Computed values

With HSE06+D3(BJ), we obtain for vacancy-ordered double perovskite cesium hexaiodostannate(IV) (-1% biaxial strain in the (001) plane) a calculated lowest direct bandgap of 0.644 eV.